Simulation summary

## HCHO adsorbate on Rh(111) predosed with 1.3 hfac per square nanometre, 1.57 nm² cell, hfac: hexafluoroacetylacetonate
r2SCAN+rVV10//rev-vdW-DF2 results
remark: the same calculation in rev-vdW-DF2 missed its lab check on clean surfaces; the slab's lower magnetic state isn't used; the clean surface's cell may differ in width
adsorption energy difference from the bare surface (positive if weaker): -0.06 eV

## SiH₂I₂ adsorbed on Si-terminated PtSi(011) (axes b < a < c) precovered with 5.1 F per nm², 1.58 nm² cell
rev-vdW-DF2 results
remark: this method missed its lab check on clean surfaces; it may split as it lands; it binds differently on the clean surface
adsorption energy difference from the bare surface (positive if weaker): 0.13 eV